Computed values

At the r2SCAN meta-GGA level, Zr4PdZn in I422 shows a ΔH$_f$ of -0.33 eV per atom.

According to r2SCAN meta-GGA, HfNiIrGa in No. 119 has a magnitude of the Ni quadrupole coupling constant of 21.2 MHz, a frequency of the uppermost Ni NQR line of 10.6 MHz, a Ga-site V$_{zz}$ of 3.07 ×10²¹ V/m², a Ga quadrupolar asymmetry parameter η$_Q$ of 0.00, a magnitude of the Ga quadrupole coupling constant of 12.7 MHz and a frequency of the uppermost Ga NQR line of 6.34 MHz.